Within r²SCAN, a neutral In vacancy (site 2 of 2) in InAl2Sb3 (space group P1) (24-atom cell, from the pure elements) (remark: doubtful) is found to have a formation energy of 2.85 eV.

Within DFT-LDA, a V_Si (q = 0) center (next to 3 C and 1 Si) in trigonal SnSi4C (space group P3m1, #156) (under -1.6% of biaxial strain in the (0001) plane (on the ordered crystal's own axes), 24-atom cell, from the pure elements) (remark: doubtful: it includes the strain energy of another functional's geometry) is found to have a formation energy of -0.45 eV.